| compound | space group | method | result |
|---|---|---|---|
| AuPd$_{4}$Sc | F-43m | DFT (PBEsol) | DOS within ~0.2 eV of E$_{F}$ 0.608 states/eV per atom; modulus of rigidity (Hill average) 68.04 GPa; modulus of elasticity (Hill average) 179.9 GPa; c$_{11}$ 242.4 GPa; c$_{12}$ 131.9 GPa; c$_{44}$ 78.18 GPa |
| KNaMg2Bi2 | P4mm | HSE06 hybrid DFT | cell volume per atom 31.6 Å^3/atom |
| MoNZr | P4/nmm | PBEsol+DMFT | calculated E$_{g}$ 0.00 eV |
| KRbSe$_{5}$ | Cm | PET-OMat-S (machine-learned potential) | lowest optical phonon frequency at Γ (imaginary shown as negative) 37.07 cm⁻¹ |